First-principles data

SiHCl3* → SiCl3* + H* on N-precovered, Si-terminated Mo3Si(110) (11.8 N/nm²), supercell area of 1.35 nm² / harmonic transition-state theory on RPBE//rev-vdW-DF2 (remark: the layer has a lower arrangement that the search missed; the surface itself rearranges; counts from the reactant's rearranged layer; may include a further rebuilding of the surface) / log10 of the probability of reaction per impinging gas molecule at 300 °C, provided the layer does not block it -11.0
dissociation of adsorbed H2O2 into 2 adsorbed OH on Mo(110) with 12.5 preadsorbed CO per nm², supercell area of 1.12 nm² / harmonic transition-state theory on rev-vdW-DF2 (remark: this method missed its lab check on clean surfaces' barriers; any barrier to entering the layer is left out; no saddle was found on the path) / log10 of the probability of reaction per impinging gas molecule at 300 °C, provided the layer does not block it -0.2
surface reaction H2O_ads → OH_ads + H_ads on Rh(211) with 2.8 × 10¹⁴ cm⁻² of preadsorbed CH2CHCH2, supercell area of 1.07 nm² / harmonic transition-state theory on RPBE//rev-vdW-DF2 (remark: any barrier to entering the layer is left out) / log10 of the probability of reaction per impinging gas molecule at 300 °C, provided the layer does not block it -9.5
IrCl(CO)3(a) → IrCl(CO)2(a) + CO(a) on Ir(111) precovered with 5.8 × 10¹⁴ CH3/cm², supercell area of 1.03 nm² / harmonic transition-state theory on optB88-vdW//rev-vdW-DF2 (remark: the same calculation in rev-vdW-DF2 missed its lab check on clean surfaces' barriers; the saddle has no imaginary mode on a rigid slab; the layer rearranges into a higher form than its reference, and a lower one may exist; may be too fast, as any rise to the separated fragments isn't counted) / log10 of the probability of reaction per impinging gas molecule at 300 °C, provided the layer does not block it 0.0
the reaction Si3H8* → SiH3SiH2* + SiH3* on Si-terminated tetragonal WSi2(112) precovered with 14.5 F per nm², 1.24 nm² cell / harmonic transition-state theory on rev-vdW-DF2 (remark: this method missed its lab check on clean surfaces' barriers; the layer has a lower arrangement that the search missed; the surface itself rearranges; counts from the reactant's rearranged layer; may include a further rebuilding of the surface; a lower path may have been missed; only an estimate, as no saddle converged) / log10 of the probability of reaction per impinging gas molecule at 300 °C, provided the layer does not block it -25.3
reaction Ru(cymene)(tmm)* → Ru(CH2C(CH)CH2)(cymene)* + H* on Ru(0001) precovered with 1.9 tmm per nm², 1.59 nm² cell, cymene: p-cymene, tmm: trimethylenemethane / harmonic transition-state theory on RPBE//rev-vdW-DF2 (remark: the barrier may be too low, as DFT didn't follow the whole path; any barrier to entering the layer is left out; may be too fast, as any rise to the separated fragments isn't counted) / log10 of the probability of reaction per impinging gas molecule at 300 °C, provided the layer does not block it -25.9
the reaction SiH2I2* → SiHI2* + H* on Co/Si-terminated CoSi(100) precovered with 5.1 I per nm², 1.17 nm² cell / harmonic transition-state theory on rev-vdW-DF2 (remark: this method missed its lab check on clean surfaces' barriers; the layer rearranges into a higher form than its reference, and a lower one may exist; the search may have missed a lower arrangement of the layer; any barrier to entering the layer is left out) / log10 of the probability of reaction per impinging gas molecule at 300 °C, provided the layer does not block it -3.6
reaction RuCl4* → RuCl3* + Cl* on Al-terminated RuAl(100) precovered with 2.8 CH3CH(CH2)CH3 per nm², supercell area of 1.07 nm² / harmonic transition-state theory on rev-vdW-DF2 (remark: this method missed its lab check on clean surfaces' barriers; may be too fast, as any rise to the separated fragments isn't counted) / log10 of the probability of reaction per impinging gas molecule at 300 °C, provided the layer does not block it 0.0
the reaction Si3H8* → SiH3SiH2SiH2* + H* on Si-terminated tetragonal MoSi2(112) precovered with 1.8 C6H6 per nm², 1.65 nm² cell / harmonic transition-state theory on RPBE//rev-vdW-DF2 (remark: any barrier to entering the layer is left out) / log10 of the probability of reaction per impinging gas molecule at 300 °C, provided the layer does not block it -13.8
reaction SiH2Cl2* → SiHCl2* + H* on Si-terminated TaSi2(10-12) precovered with 7.9 CH3O per nm², supercell area of 1.53 nm² / harmonic transition-state theory on optB88-vdW//rev-vdW-DF2 (remark: the same calculation in rev-vdW-DF2 missed its lab check on clean surfaces' barriers; the layer has a lower arrangement that the search missed; the surface itself rearranges; counts from the reactant's rearranged layer; the top may be too high, as its layer is in a higher form than the reactant's; the search may have missed a lower arrangement of the layer; may include a further rebuilding of the surface; the barrier may be too low, as DFT didn't follow the whole path) / log10 of the probability of reaction per impinging gas molecule at 300 °C, provided the layer does not block it -7.0
surface step Al(acac)(CH3)2* → Al(CH3)2* + acac* on the platinum (111) surface, acac: acetylacetonate / harmonic transition-state theory on r²SCAN+rVV10//rev-vdW-DF2 (remark: the same calculation in rev-vdW-DF2 missed its lab check on barriers; a reactant or product has no intact minimum; further bonds break past the saddle) / log10 of the probability of reaction per surface impingement from the gas at 300 °C 0.0
reaction Ti(CH3)2Cp2* → Ti(CH2)(CH3)Cp2* + H* on Si-terminated C54-TiSi2(111) precovered with 2.8 (Cp) per nm², supercell area of 1.82 nm² / harmonic transition-state theory on r²SCAN+rVV10//rev-vdW-DF2 (remark: the same calculation in rev-vdW-DF2 missed its lab check on clean surfaces' barriers; the layer rearranges into a higher form than its reference, and a lower one may exist; any barrier to entering the layer is left out; may be too fast, as any rise to the separated fragments isn't counted) / log10 of the probability of reaction per impinging gas molecule at 300 °C, provided the layer does not block it -7.7
reaction Pt(CH2CHCH2)2* → Pt(CH2CHCH2)(CH2CHCH)* + H* on Si-terminated PtSi(011) (axes b < a < c) precovered with 5.7 Cl per nm², supercell area of 1.58 nm² / harmonic transition-state theory on RPBE//rev-vdW-DF2 (remark: the layer rearranges into a higher form than its reference, and a lower one may exist; the barrier may be too low, as DFT didn't follow the whole path; may be too fast, as any rise to the separated fragments isn't counted) / log10 of the probability of reaction per impinging gas molecule at 300 °C, provided the layer does not block it -32.8
reaction Co(tmeda)Cl2* → Co(tmeda)Cl* + Cl* on Si-terminated CoSi2(111) precovered with 6.1 Co per nm², 1.49 nm² cell, tmeda: tetramethylethylenediamine / harmonic transition-state theory on optB88-vdW//rev-vdW-DF2 (remark: the same calculation in rev-vdW-DF2 missed its lab check on clean surfaces' barriers; the saddle has no imaginary mode on a rigid slab; may be too fast, as any rise to the separated fragments isn't counted) / log10 of the probability of reaction per surface impingement from the gas at 300 °C 0.0
reaction AlH3(N(CH3)3)* → AlH3* + N(CH3)3* on Al-terminated γ-TiAl(110) precovered with 7.3 Br per nm², supercell area of 1.37 nm² / harmonic transition-state theory on optB88-vdW//rev-vdW-DF2 (remark: the same calculation in rev-vdW-DF2 missed its lab check on clean surfaces' barriers; the layer has a lower arrangement that the search missed; the barrier may be too high, as the path starts above the reactants' lowest state; the saddle has no imaginary mode on a rigid slab; the surface itself rearranges; counts from the reactant's rearranged layer; the top may be too high, as its layer is in a higher form than the reactant's; may include a further rebuilding of the surface; any barrier to entering the layer is left out; may be too fast, as any rise to the separated fragments isn't counted) / log10 of the probability of reaction per impinging gas molecule at 300 °C, provided the layer does not block it 0.0
reaction Ni(CH2CHCH2)(Cp)* → Ni(cyclo[CCHCHCHCH])(CH2CHCH2)* + H* on Ni/Si-terminated NiSi(111) precovered with 4.3 I per nm², supercell area of 1.16 nm² / harmonic transition-state theory on r²SCAN+rVV10//rev-vdW-DF2 (remark: the same calculation in rev-vdW-DF2 missed its lab check on clean surfaces' barriers; the barrier may be too high, as the path starts above the reactants' lowest state; the layer rearranges into a higher form than its reference, and a lower one may exist; any barrier to entering the layer is left out; may be too fast, as any rise to the separated fragments isn't counted) / log10 of the probability of reaction per impinging gas molecule at 300 °C, provided the layer does not block it -3.8
reaction Sc(MeCp)3* → Sc(MeCp)2* + (MeCp)* on Al/Sc-terminated Al3Sc(111) precovered with 6.9 H per nm², supercell area of 2.03 nm² / harmonic transition-state theory on optB88-vdW//rev-vdW-DF2 (remark: the same calculation in rev-vdW-DF2 missed its lab check on clean surfaces' barriers; the barrier may be too high, as the path starts above the reactants' lowest state; the surface itself rearranges; the search may have missed a lower arrangement of the layer; any barrier to entering the layer is left out; no saddle was found on the path; may be too fast, as any rise to the separated fragments isn't counted) / log10 of the probability of reaction per impinging gas molecule at 300 °C, provided the layer does not block it 0.0
the reaction SiHCl3* → SiCl3* + H* on Si-terminated IrSi(011) (axes b < a < c) precovered with 7.6 Cl per nm², 1.57 nm² cell / harmonic transition-state theory on RPBE//rev-vdW-DF2 (remark: the layer rearranges into a higher form than its reference, and a lower one may exist; may be too fast, as any rise to the separated fragments isn't counted) / log10 of the probability of reaction per impinging gas molecule at 300 °C, provided the layer does not block it -30.9
reaction Ti(N(CH3)2)2Cl2* → Ti(CH3NCH2)(N(CH3)2)Cl2* + H* on Al-terminated Al3Ti(110) precovered with 17.1 H per nm², supercell area of 1.4 nm² / harmonic transition-state theory on RPBE//rev-vdW-DF2 (remark: the barrier may be far too high, as the path may not begin at the reactant's lowest pose; the layer rearranges into a higher form than its reference, and a lower one may exist; the search may have missed a lower arrangement of the layer; the barrier may be too low, as DFT didn't follow the whole path; may be too fast, as any rise to the separated fragments isn't counted) / log10 of the probability of reaction per impinging gas molecule at 300 °C, provided the layer does not block it -23.4
reaction Al(CH3)2Cl* → Al(CH3)Cl* + CH3* on Al/Ni-terminated NiAl(110) precovered with 3.0 Me-amd per nm², 1.64 nm² cell, Me-amd: N,N'-dimethylacetamidinate / harmonic transition-state theory on RPBE//rev-vdW-DF2 (remark: any barrier to entering the layer is left out; may be too fast, as any rise to the separated fragments isn't counted) / log10 of the probability of reaction per impinging gas molecule at 300 °C, provided the layer does not block it -34.3
reaction Cu(P(CH3)3)(acac)* → Cu(CH3C(O)CHC(CH2)O)(P(CH3)3)* + H* on Al-terminated θ-CuAl2(001) precovered with 21.9 Cu per nm², 1.83 nm² cell, acac: acetylacetonate / harmonic transition-state theory on optB88-vdW//rev-vdW-DF2 (remark: the same calculation in rev-vdW-DF2 missed its lab check on clean surfaces' barriers; the surface itself rearranges; counts from the reactant's rearranged layer; the top may be too high, as its layer is in a higher form than the reactant's; the layer is metastable; may be too fast, as any rise to the separated fragments isn't counted) / log10 of the probability of reaction per surface impingement from the gas at 300 °C 0.0